Calculated properties

BaAl2V2O8 (space group #147)
functional: SCAN
magnetization M: 0.15 μB per atom